Calculated properties

| Formula | Symmetry | Method | Result |
|---|---|---|---|
| monoclinic Zn$_{13}$Pd$_{2}$ | #12 | r2SCAN | average Bader volume of Pd 18.1 Å³; average Bader volume of Zn 13.7 Å³ |
| TmTi2Ga4 | I4/mmm | r2SCAN | average Bader volume of Tm 16.1 Å³; average Bader volume of Ti 12.2 Å³; average Bader volume of Ga 20.3 Å³ |
| orthorhombic Rh$_{5}$Sc$_{2}$Si$_{3}$ | #36 | r2SCAN | average Bader volume of Sc 10.1 Å³; average Bader volume of Rh 18.3 Å³; average Bader volume of Si 11.9 Å³ |
| rhombohedral TcSrLi$_{3}$N$_{3}$ | #148 | r2SCAN | average Bader volume of Li 3.1 Å³; average Bader volume of Sr 17.0 Å³; average Bader volume of Tc 15.1 Å³; average Bader volume of N 18.3 Å³ |
| triclinic C$_{16}$H$_{16}$ClNO$_{2}$S | #2 | r²SCAN+rVV10 | average Bader volume of C 10.6 Å³; average Bader volume of H 6.3 Å³; average Bader volume of O 18.0 Å³; average Bader volume of N 13.8 Å³; average Bader volume of S 6.9 Å³; average Bader volume of Cl 30.1 Å³ |
| monoclinic Sm$_{2}$Ce$_{2}$C$_{2}$I$_{2}$Br$_{3}$ | #12 | r²SCAN+rVV10 | average Bader volume of Ce 21.7 Å³; average Bader volume of Sm 19.6 Å³; average Bader volume of C 15.3 Å³; average Bader volume of I 43.5 Å³; average Bader volume of Br 37.0 Å³ |
| tetragonal Cu$_{2}$Pd$_{5}$La$_{2}$ | #123 | r2SCAN | average Bader volume of La 19.7 Å³; average Bader volume of Pd 19.0 Å³; average Bader volume of Cu 14.8 Å³ |
| YSc5Ni6 | Cmmm | r2SCAN | average Bader volume of Y 14.8 Å³; average Bader volume of Sc 11.0 Å³; average Bader volume of Ni 20.7 Å³ |
| tetragonal Ca$_{2}$SrBa$_{3}$ | #123 | r2SCAN | average Bader volume of Ba 47.5 Å³; average Bader volume of Sr 63.6 Å³; average Bader volume of Ca 67.0 Å³ |
| monoclinic MgKI$_{2}$Cl | #11 | r²SCAN+rVV10 | average Bader volume of K 22.2 Å³; average Bader volume of Mg 6.4 Å³; average Bader volume of I 49.5 Å³; average Bader volume of Cl 36.5 Å³ |
| monoclinic Cu$_{2}$RhNi | #12 | r2SCAN | average Bader volume of Ni 10.9 Å³; average Bader volume of Rh 14.8 Å³; average Bader volume of Cu 10.9 Å³ |
| cubic InPdGe | #216 | r2SCAN | average Bader volume of Pd 20.1 Å³; average Bader volume of In 19.2 Å³; average Bader volume of Ge 20.4 Å³ |
| La8PdAg2 | C2/m | r2SCAN | average Bader volume of La 30.1 Å³; average Bader volume of Pd 34.2 Å³; average Bader volume of Ag 34.3 Å³ |
| cubic Co$_{21}$Re$_{2}$B$_{6}$ | #225 | r2SCAN | average Bader volume of Re 15.2 Å³; average Bader volume of Co 9.8 Å³; average Bader volume of B 7.2 Å³ |
| Cu2Ag5 | I4/mmm | r2SCAN | average Bader volume of Cu 12.6 Å³; average Bader volume of Ag 16.9 Å³ |
| tetragonal Cu$_{2}$CeLaO$_{2}$Te$_{2}$ | #99 | r2SCAN | average Bader volume of La 19.9 Å³; average Bader volume of Ce 19.4 Å³; average Bader volume of Cu 14.7 Å³; average Bader volume of O 13.4 Å³; average Bader volume of Te 33.0 Å³ |
| orthorhombic Ba$_{2}$SeF$_{2}$ | #70 | r²SCAN+rVV10 | average Bader volume of Ba 26.4 Å³; average Bader volume of Se 45.4 Å³; average Bader volume of F 15.7 Å³ |
| monoclinic Fe$_{2}$SrF$_{6}$ | #12 | r²SCAN+U | average Bader volume of Sr 17.7 Å³; average Bader volume of Fe 9.7 Å³; average Bader volume of F 15.9 Å³ |
| Ba3Ni2Ga9 | Immm | r2SCAN | average Bader volume of Ba 27.0 Å³; average Bader volume of Ni 16.8 Å³; average Bader volume of Ga 21.3 Å³ |
| orthorhombic Ga$_{3}$Pt$_{4}$Ca$_{2}$ | #64 | r2SCAN | average Bader volume of Ca 12.6 Å³; average Bader volume of Pt 23.7 Å³; average Bader volume of Ga 13.4 Å³ |
| VN | I41md | r2SCAN | average Bader volume of V 7.8 Å³; average Bader volume of N 9.1 Å³ |
| tetragonal MnNdSi | #129 | r2SCAN | average Bader volume of Nd 23.0 Å³; average Bader volume of Mn 14.1 Å³; average Bader volume of Si 25.8 Å³ |
| trigonal Au$_{2}$MgSrGe$_{2}$ | #164 | r2SCAN | average Bader volume of Sr 19.4 Å³; average Bader volume of Mg 6.0 Å³; average Bader volume of Au 28.1 Å³; average Bader volume of Ge 22.7 Å³ |
| Fe | R-3m | r2SCAN | average Bader volume of Fe 12.2 Å³ |